InPtPdSc [F4̄3m] by r2SCAN => nearest-neighbour bond length d(Pd–In) 2.83 Å, nearest-neighbour bond length d(Sc–Pd) 2.83 Å, nearest-neighbour bond length d(Sc–Pt) 2.83 Å